Computed values

wurtzite-phase AlN in which 4.17% of the anions are replaced by carbon and 4.17% by oxygen, relaxed lattice, Al48C2N44O2 simulation cell by DFT-HSE06 → c-axis longitudinal speed of sound under open-circuit conditions 10.97 km s⁻¹
wz-AlN:Ca,Si with 4.17% Ca and 4.17% Si as percentages of all cation sites, σ = 0, single SQS configuration, Al44Ca2Si2N48 by DFT (LDA) → c-axis longitudinal speed of sound under open-circuit conditions 10.69 km s⁻¹
wz-GaN:Be,Hf with 25% Be and 25% Hf as percentages of all cation sites, σ = 0, single SQS configuration, Ga24Be12Hf12N48 by DFT (LDA) (remark: not checked against measurements) → c-axis longitudinal speed of sound under open-circuit conditions 6.14 km s⁻¹
w-AlN:B with B at 8.33% of cation sites, (0001) film, ε_xx = ε_yy = -1%, single SQS cell (Al44B4N48) by DFT-r2SCAN (remark: not checked against measurements) → c-axis longitudinal speed of sound under open-circuit conditions 11.40 km s⁻¹
wurtzite Zn0.67Mg0.33O with In on 8.33% of the cation sites and compensating vacancies on 4.17% of the cation sites, stress-free, one quasi-random Zn26Mg16In4O48 cell by DFT-PBEsol (remark: not checked against measurements) → c-axis longitudinal speed of sound under open-circuit conditions 5.66 km s⁻¹
wz-GaN:Be,Si with 16.7% Be and 16.7% Si as percentages of all cation sites, σ = 0, single SQS configuration, Ga32Be8Si8N48 by r2SCAN+rVV10 (remark: not checked against measurements) → c-axis longitudinal speed of sound under open-circuit conditions 8.84 km s⁻¹
wz-AlN:Li,P with 12.5% Li and 12.5% P as percentages of all cation sites, σ = 0, single SQS configuration, Al36Li6P6N48 by DFT-PBEsol → c-axis longitudinal speed of sound under open-circuit conditions 9.22 km s⁻¹
wz-GaN with Zr and compensating vacancies on 6.25% and 2.08% of the cation lattice sites, respectively, σ = 0, single SQS configuration, Ga44Zr3N48 by DFT (LDA) (remark: not checked against measurements) → c-axis longitudinal speed of sound under open-circuit conditions 7.65 km s⁻¹
wurtzite Al0.75Sc0.25N with Si on 12.5% of the cation sites and compensating vacancies on 4.17% of the cation sites, stress-free, one quasi-random Al28Sc12Si6N48 cell by r2SCAN+rVV10 → c-axis longitudinal speed of sound under open-circuit conditions 9.35 km s⁻¹
wz-GaN:Ca,Nb with 4.17% Ca and 2.08% Nb as percentages of all cation sites, σ = 0, single SQS configuration, Ga45Ca2NbN48 by DFT-HSE06 (remark: not checked against measurements) → c-axis longitudinal speed of sound under open-circuit conditions 7.82 km s⁻¹
wurtzite-type AlN with scandium on 33.3% of the cation sites, filling adjoining basal planes sequentially, relaxed lattice, Al32Sc16N48 simulation cell by r2SCAN+rVV10 → c-axis longitudinal speed of sound under open-circuit conditions 9.40 km s⁻¹
wurtzite AlN with Mg on 8.33% of the cation sites and Ti on 8.33% of the cation sites, (0001) film at -3% biaxial strain, one quasi-random Al40Mg4Ti4N48 cell by r2SCAN+rVV10 (remark: not checked against measurements) → c-axis longitudinal speed of sound under open-circuit conditions 10.97 km s⁻¹
wurtzite Al0.67Sc0.33N with Ca on 8.33% of the cation sites and Si on 8.33% of the cation sites, stress-free, one quasi-random Al24Sc16Si4Ca4N48 cell by DFT (LDA) → c-axis longitudinal speed of sound under open-circuit conditions 8.20 km s⁻¹
w-GaN:In with In at 16.7% of cation sites, (0001) film, ε_xx = ε_yy = +1%, single SQS cell (Ga40In8N48) by r2SCAN+rVV10 (remark: not checked against measurements) → c-axis longitudinal speed of sound under open-circuit conditions 7.50 km s⁻¹
wz-AlN:Ga,La with 16.7% Ga and 16.7% La as percentages of all cation sites, σ = 0, single SQS configuration, Al32Ga8La8N48 by DFT (LDA) → c-axis longitudinal speed of sound under open-circuit conditions 8.16 km s⁻¹
O-doped wurtzite AlN with O on 6.25% of anion sites and charge-compensating vacancies on 2.08% of cation sites, film orientation: (0001), biaxial strain: +3%, cell: Al47N45O3 by r2SCAN+rVV10 (remark: not checked against measurements) → c-axis longitudinal speed of sound under open-circuit conditions 10.21 km s⁻¹
wz-AlN:Ca,Si with 8.33% Ca and 8.33% Si as percentages of all cation sites, (0001) film, ε_xx = ε_yy = -3%, single SQS cell (Al40Ca4Si4N48) by DFT-r2SCAN (remark: not checked against measurements) → c-axis longitudinal speed of sound under open-circuit conditions 11.07 km s⁻¹
wurtzite Ga0.75Sc0.25N with Lu on 8.33% of the cation sites, stress-free, one quasi-random Ga32Sc12Lu4N48 cell by DFT-PBEsol (remark: not checked against measurements) → c-axis longitudinal speed of sound under open-circuit conditions 6.46 km s⁻¹
wurtzite Al0.67Sc0.33N with Si on 6.25% of the cation sites and compensating vacancies on 2.08% of the cation sites, stress-free, one quasi-random Al28Sc16Si3N48 cell by r2SCAN+rVV10 → c-axis longitudinal speed of sound under open-circuit conditions 8.67 km s⁻¹
wz-AlN:Ca,Sn with 16.7% Ca and 16.7% Sn as percentages of all cation sites, σ = 0, single SQS configuration, Al32Ca8Sn8N48 by r2SCAN+rVV10 → c-axis longitudinal speed of sound under open-circuit conditions 8.44 km s⁻¹
wurtzite GaN with Sr on 4.17% of the cation sites and Hf on 4.17% of the cation sites, stress-free, one quasi-random Ga44Sr2Hf2N48 cell by DFT-PBEsol (remark: not checked against measurements) → c-axis longitudinal speed of sound under open-circuit conditions 7.24 km s⁻¹
wurtzite Zn0.67Mg0.33O with S on 4.17% of the anion sites, stress-free, one quasi-random Zn32Mg16O46S2 cell by DFT-PBEsol (remark: not checked against measurements) → c-axis longitudinal speed of sound under open-circuit conditions 6.63 km s⁻¹
wurtzite-type GaN with scandium on 16.7% of the cation sites, filling adjoining basal planes sequentially, relaxed lattice, Ga40Sc8N48 simulation cell by DFT (LDA) (remark: not checked against measurements) → c-axis longitudinal speed of sound under open-circuit conditions 7.79 km s⁻¹
w-Al0.67Sc0.33N:La with La at 16.7% of cation sites, (0001) film, ε_xx = ε_yy = -1%, single SQS cell (Al24Sc16La8N48) by DFT (LDA) (remark: not checked against measurements) → c-axis longitudinal speed of sound under open-circuit conditions 7.22 km s⁻¹